We ran DFT-r2SCAN on CdSnO3 in C2/m (-3% biaxial strain in the (001) plane, other dimensions held) and found that its mean in-plane stress, positive in tension is -8.834 GPa.

When Ga3YO6 in R3, no. 146 (-3% biaxial strain in the (0001) plane, other dimensions held) is calculated with DFT-PBE, the mean in-plane stress, positive in tension is -15.30 GPa.

We ran DFT-PBEsol on In5Sn in R32 (+2% biaxial strain in the (0001) plane) and found that its mean in-plane stress, positive in tension is 0.787 GPa.

When hexagonal BaTiO3 in P63/mmc (-3% biaxial strain in the (0001) plane, other dimensions held) is calculated with DFT-PBE, the mean in-plane stress, positive in tension is -11.73 GPa.

We ran DFT-PBEsol on GeSi5N8 in Pm, no. 6 (-3% biaxial strain in the (001) plane) and found that its mean in-plane stress, positive in tension is -14.16 GPa.

We ran DFT (LDA) on Sc8AlInN10 in P2/m (+3% biaxial strain in the (001) plane) and found that its mean in-plane stress, positive in tension is 13.88 GPa.

When Hf2SrBaO6 in P4/mmm, no. 123 (-0.75% biaxial strain in the (001) plane) is calculated with DFT-PBEsol, the mean in-plane stress, positive in tension is -3.199 GPa.

We ran PBE+D3(BJ) on HfSSe in P2/m, no. 10 (-3% biaxial strain in the (100) plane) and found that its mean in-plane stress, positive in tension is -5.199 GPa.

When In8CuAg3 in C222, no. 21 (-4.5% biaxial strain in the (001) plane) is calculated with DFT-PBE, the mean in-plane stress, positive in tension is -6.482 GPa.

When lithium nickel oxide in P4/mmm, no. 123 (+0.75% biaxial strain in the (110) plane) is calculated with DFT-PBE (remark: doubtful), the mean in-plane stress, positive in tension is 2.370 GPa.

When Zn5CdO6 in Cm, no. 8 (-4.5% biaxial strain in the (010) plane, other dimensions held) is calculated with DFT-PBE, the mean in-plane stress, positive in tension is -14.31 GPa.

We ran DFT-PBE on Cu2BiSb in P-6m2 (-3% biaxial strain in the (0001) plane) (remark: doubtful) and found that its mean in-plane stress, positive in tension is -3.894 GPa.

We ran DFT-PBEsol on Ga5BAs6 in P3m1, no. 156 (-3% biaxial strain in the (10-10) plane) and found that its mean in-plane stress, positive in tension is -5.066 GPa.

When Ga6Na3K in I4mm, no. 107 (-1.5% biaxial strain in the (001) plane) is calculated with DFT (LDA), the mean in-plane stress, positive in tension is -1.706 GPa.

We ran DFT-PBE on SnGeSi4N8 in Pm, no. 6 (-3% biaxial strain in the (001) plane, other dimensions held) and found that its mean in-plane stress, positive in tension is -12.97 GPa.

When AlGaSb2 in C2/m, no. 12 (+1% biaxial strain in the (001) plane) is calculated with DFT-PBE, the mean in-plane stress, positive in tension is 1.124 GPa.

We ran DFT-PBE on Hf3ZrSi4S4 in I4mm (-1.6% biaxial strain in the (100) plane) and found that its mean in-plane stress, positive in tension is -4.961 GPa.

We ran DFT (LDA) on SnSi4C5 in R3m, no. 160 (+2.4% biaxial strain in the (10-10) plane) and found that its mean in-plane stress, positive in tension is 11.01 GPa.

We ran DFT-PBE on Ge3Si3N8 in R3, no. 146 (-2.4% biaxial strain in the (0001) plane) and found that its mean in-plane stress, positive in tension is -12.78 GPa.

We ran DFT-PBEsol on BaCaTi2O6 in P4/mmm (+3% biaxial strain in the (001) plane, other dimensions held) and found that its mean in-plane stress, positive in tension is 11.20 GPa.

We ran DFT (LDA) on BaCaSn2O6 in P4/mmm (-1.6% biaxial strain in the (001) plane) and found that its mean in-plane stress, positive in tension is -6.526 GPa.

When ZnHgBa2O4 in P2, no. 3 (+4.5% biaxial strain in the (100) plane) is calculated with DFT-PBE, the mean in-plane stress, positive in tension is 4.179 GPa.

We ran DFT-PBEsol on stannite copper cadmium tin selenide (+0.5% biaxial strain in the (001) plane) (remark: doubtful) and found that its mean in-plane stress, positive in tension is 0.287 GPa.

When In2GaAlO6 in R3 (-3% biaxial strain in the (0001) plane) is calculated with DFT-PBEsol, the mean in-plane stress, positive in tension is -13.87 GPa.